## gas-phase ion-pair formation e⁻ + BH2(vinyl) → BH(vinyl)⁺ + H⁻ + e⁻
CCSD(T)//ωB97X-D3(BJ) results
remark: not checked against measurements
0 K thermochemical limit for the reaction: 10.66 eV